Computed values

Formula  Method  Result
a Σ9(221) grain boundary in Cu with S in hole 1, in a 2-fold cell  PET-MAD (a learned potential)  ΔE_seg per defect -0.486 eV; excess volume V_ex 0.633 Å
Σ5(310) grain boundary in Mo with substitutional S at the loose site  DFT-r2SCAN  ΔE_seg per defect -2.44 eV; GB energy -0.653 J m-2; excess volume V_ex 1.07 Å; area-specific resistance (ASR) 1.244 fΩ m²
a Σ3(111) grain boundary in Cu with its roomy atom taken out, in a 2-fold cell  PET-MAD (a learned potential, grain ang: 20, relaxed ang: 15)  ΔE_seg per defect -0.151 eV; GB energy 1.53 J m-2; excess volume V_ex 0.629 Å
Rh Σ11(113) grain boundary with N at interstitial site 1  PET-MAD (a learned potential)  ΔE_seg per defect 0.232 eV; GB energy 0.737 J m-2; excess volume V_ex 0.569 Å